Calculated properties

compound & space group & functional & remark & electron effective mass m* [mₑ] \\
\hline
GaAl$_2$As$_3$ & C222$_1$, orthorhombic & mBJ & doubtful & 0.42 \\
GaAl$_4$As$_4$Sb & Imm2, orthorhombic & DFT-r2SCAN & - & 0.36 \\
LiTiRhSn & F-43m, cubic & DFT (LDA) & - & 0.87 \\
TiSiO$_4$ & C222$_1$, orthorhombic & TASK & doubtful & 4.14 \\